First-principles data

We ran r2SCAN-D4/SMD//B3LYP-D4 with 12 explicit outer waters on the aqueous half-reaction [Pt(OH)4(H2O)2] + 2 H⁺ + 2 e⁻ ⇌ [Pt(OH)2(H2O)2] + 2 H2O (remark: the method's mean absolute error on like measurements is 0.30 V) and found that its standard reduction potential vs. SHE is 0.64 V.
We ran DFT-HSE06 on an Au–B defect pair (Au<sub>Si</sub>–B<sub>Si</sub>) in diamond cubic elemental silicon (charge +1, spin 1/2, about C3v symmetry, nucleus: Si with 4 Si at 2.35 to 2.38 Å, 6.2 Å from the atom with the most spin, mean of 3 alike) (remark: sensitive to the k-mesh) and found that its spin density integrated over the atom's Voronoi cell is 0.024 electrons, its PAW-sphere s spin population of the atom is 0.001 electrons, its N<sub>p</sub>↑ − N<sub>p</sub>↓ in the atom's PAW sphere is 0.010 electrons and its d-orbital spin population in the atom's PAW sphere is 0.001 electrons.
When carbon adatom on carbon-precovered molybdenum (321) (9.0 × 10¹⁴ preadsorbed atoms/cm²) (surface cell area 1.11 nm²) is calculated with RPBE//rev-vdW-DF2 (remark: the same calculation in rev-vdW-DF2 missed its lab check on clean surfaces; the surface itself rearranges; the layer rearranges into a higher form than its reference, and a lower one may exist; the search may have missed a lower arrangement of the layer; may include a further rebuilding of the surface), the formation energy with CH<sub>4</sub>(g) and H<sub>2</sub>(g) as reference states is 2.12 eV and the ΔΔE_ads vs. clean surface (positive = weaker binding) is 0.78 eV.
When the reaction MoCp2H2 → MoH(C5H5)2* + H* (MoCp2H2 = bis(cyclopentadienyl)dihydridomolybdenum) on amorphous Al2O3 with 7.2 OH per nm² (1.11 nm² cell, gas at 10 Pa) is calculated with transition-state theory on HSE06-D3(BJ)//r2SCAN+rVV10 (remark: r2SCAN+rVV10 missed its lab check on sticking probabilities; one patch of a glass that a learned potential made; the slab has a lower form; with estimated vibrations), the log10 k<sub>fwd</sub> (k<sub>fwd</sub> in s⁻¹, adsorbed reactant) at 250 °C is -7.5.
When V7Al45 in C2/m is calculated with r2SCAN+rVV10//rev-vdW-DF2, the enthalpy of formation is -0.16 eV atom⁻¹.
When the ligand redistribution MoOF<sub>4</sub>(g) + SiH<sub>2</sub>Cl<sub>2</sub>(g) → MoOClF<sub>3</sub>(g) + SiH<sub>2</sub>ClF(g) is calculated with ωB97X-D3(BJ), the Mo-Cl bond length in the first product (bond formed by the reaction) is 2.26 Å, the MBO of the newly formed Mo–Cl bond in product 1 is 1.08, the Hirshfeld charge of Mo in the first product is 1.05 e, the Si–F internuclear separation for the new bond in the second-listed product is 1.59 Å, the Mayer's bond order for the new silicon-fluorine bond in the second-listed product is 1.11 and the charge on the silicon centre in the second product by Hirshfeld partitioning is 0.44 e.
We ran harmonic transition-state theory on r2SCAN+rVV10//rev-vdW-DF2 on the bond scission of adsorbed CHCHCHCO that gives CCHCHCO* and H* on rhodium (111) (remark: the same calculation in rev-vdW-DF2 missed its lab check on barriers; the slab's lower magnetic state isn't used) and found that its log10 k<sub>f</sub>(200 °C) in s⁻¹ is 11.1, its log10 k<sub>f</sub>(300 °C) in s⁻¹ is 11.5, its log10 k<sub>f</sub>(400 °C) in s⁻¹ is 11.8 and its log10 k<sub>b</sub> (s⁻¹ per site, unit coverages) at 300 °C is 7.6.
We ran DFT-HSE06 on L12 Pd<sub>3</sub>Sn (r2SCAN-relaxed structure) and found that its ballistic conductance per unit area across the (001) plane is 0.208 ×10¹⁵ S/m², its ballistic conductance per unit area across the (110) plane is 0.207 ×10¹⁵ S/m² and its ballistic conductance per unit area across the (111) plane is 0.196 ×10¹⁵ S/m².
We ran transition-state theory with Eckart tunneling on PBE0-D3(BJ)//ωB97X-D3(BJ) on the gas-phase reaction HfI4 + C6H5OH → Hf(OC6H5)I3 + HI (second reactant: a molecular model of a phenolic hydroxyl; surface modeled: an oxidised carbon mask, or a resist) (remark: not checked against measurements) and found that its base-10 logarithm of the limiting high-pressure rate constant k<sub>∞</sub> in cm³ molecule⁻¹ s⁻¹ at 100 °C is -15.8, its base-10 logarithm of the limiting high-pressure rate constant k<sub>∞</sub> in cm³ molecule⁻¹ s⁻¹ at 200 °C is -15.6, its base-10 logarithm of the limiting high-pressure rate constant k<sub>∞</sub> in cm³ molecule⁻¹ s⁻¹ at 300 °C is -15.3 and its base-10 logarithm of the limiting high-pressure rate constant k<sub>∞</sub> in cm³ molecule⁻¹ s⁻¹ at 400 °C is -15.2.
When the gas-phase reaction e + MnF<sub>4</sub> → MnF<sub>3</sub> + F⁺ + 2e is calculated with PBE0-D3(BJ)//ωB97X-D3(BJ) (remark: not checked against measurements), the 0 K thermochemical threshold energy is 19.72 eV.
We ran r2SCAN+rVV10 on the reaction O-H* + Hf(OtBu)4 → O-Hf(OtBu)3* + tBuOH (Hf(OtBu)4 = tetrakis(tert-butoxo)hafnium) at a full inhibitor layer of bis(dimethylamino)dimethylsilane (bound by SiMe2(NMe2)2 + H* → SiC4H12N* + C2H7N; 1.7 per nm²) on a-HfO<sub>2</sub> with a surface OH coverage of 6.7 per nm² (1.19 nm² supercell) (remark: a surface atom is drawn up, over an unknown barrier; an unconfirmed saddle; one patch of a glass that a learned potential made) and found that its q<sub>B</sub>(reacting H, TS) from Bader charge analysis is 0.60 e and its q<sub>B</sub>(reacting Hf, TS) from Bader charge analysis is 2.65 e.
When Sb substituting for P (Sb<sub>P</sub>) in cubic aluminum monophosphide (charge-neutral) is calculated with DFT-r2SCAN, the Sb displacement from the ideal lattice site is 0.00 Å.